DFT (PBEsol) gives RbZn4P3 [No. 166] a density of 4.577 g/cc, a nearest-neighbor distance averaged over all atoms of 2.490 angstrom, a unit cell dimension a of 3.997 angstrom, a c-axis lattice parameter of 34.61 angstrom and a mean Rb-site bond distance (CN = 18) of 3.686 angstrom. HSE06 hybrid DFT gives MnZn2CoSe4 [P-42m] (+1.5% uniaxial strain along [001], other dimensions held) a largest atomic spin magnetic moment of 4.418 μB, an E(ε) − E(0) of 0.899 meV/atom and a uniaxial stress (tension positive) of 0.781 GPa.